Computed values

Ta4AuC2P (P-6m2) was studied in PET-OMat-S (machine-learned potential), where its lowest optical phonon at the zone centre (negative if imaginary) equals 68.04 cm⁻¹.